Simulation summary

| formula | case | theory | remark | interatomic distance of the F-Si bond (adsorbate to substrate) [Å] | vertical distance above the highest heavy atom of the adsorbate-free surface [Å] |
|---|---|---|---|---|---|
| Cl-terminated Si(100)-(2×1) (one Cl per dimer atom) | F atom (bonded to Si of the surface; one of 3 alike) of reacted ClF3 (split into Cl (on Si) and 3 × F (on Si)), adsorbed at a surface density of 0.85 × 10¹⁴ per cm² | r2SCAN+rVV10 | other products may be lower | 1.58 | 0.1 |